| Formula | Space group | Method | Remark | Formation enthalpy [eV/atom] | experiment |
|---|---|---|---|---|---|
| In₂SSe₂ | I4₁md, tetragonal | PBEsol+D3 | doubtful: it includes the strain energy of another functional's geometry | -0.46 | - |
| ordered W₀.₅Mo₀.₅Pt | Pmm2, orthorhombic | r²SCAN+SOC | doubtful: it includes the strain energy of another functional's geometry | -0.27 | - |
| SbP3S2Se4 | Cm | MACE-MPA-0+D3(BJ) (machine-learned potential) | - | -0.06 | - |
| ordered TiTaSe₀.₇₅S₀.₂₅ | I4mm, tetragonal | rev-vdW-DF2 | doubtful: it includes the strain energy of another functional's geometry | -0.82 | - |
| ordered RuSi₀.₅Ge₁.₅ | P3m1, trigonal | r2SCAN | - | 0.17 | - |
| Ag₃CeBi₂ | P3̄m1, trigonal | LDA | - | -0.16 | - |
| TaWPt6 | P-6m2 | mBEEF | - | -0.53 | - |
| CrB-type vanadium monoboride | - | r2SCAN | - | -0.92 | formation enthalpy = -138.49 kJ/mol (298 K) |
| NaTi₂BiO₆ | R3, rhombohedral | r2SCAN | - | -2.64 | - |
| Zn2Hg3Te5 | I-4m2 | PBEsol | - | -0.24 | - |
| MgIn2SiO6 | R-3 | MACE-MPA-0 (machine-learned potential) | - | -2.21 | - |
| Ti₆GeSi₂ | P6̄2m, hexagonal | HSE06 | - | -0.72 | - |
| Ba₃Mg₃Pd₃Zn₂Cd | Cm, monoclinic | HSE06 | - | -0.50 | - |
| ordered PbS₀.₅Se₀.₂₅Te₀.₂₅ | I4̄m2, tetragonal | PBEsol | - | -0.47 | - |
| NaLi₃ZrSe₄ | P4̄3m, cubic | PBEsol | - | -1.18 | - |
| V₅Pt | Cmmm, orthorhombic | MACE-MPA-0 (machine-learned potential) | - | -0.24 | - |